With hybrid DFT (HSE06), we obtain for a neutral P monovacancy in tetragonal Sr4SbP2 (space group I-42d) (28-atom cell) an electronic DOS in a window of about ±0.4 eV centered on the Fermi energy of 0.374 states/eV per atom.